a shorted capacitor of wurtzite Al0.67Sc0.33N (0001) between W(110) electrodes, 8 cation planes thick, ordered alloy with zigzag chains of the rarer cation, bcc W strained to fit the film, abrupt single-domain model, with 2/3 N added for each outermost cation at its top interface, polarized toward the top interface, at the interface that the polarization points toward
functional: r2SCAN+rVV10
remark: not checked against measurements
N_contacts/A for Al(film)–W(electrode): 6.0 per nm²
shortest Al(film)–W(electrode) distance: 3.16 Å
mean interfacial bond length between film Al and electrode W: 3.23 Å